Sr2NbSnO6 [P4/mmm] by SevenNet-0 (machine-learned potential) → average volume per atom 14 A^3/atom
HfSSe [P3m1, #156] by GW (G₀W₀@PBE) → calculated E_g 1.2 eV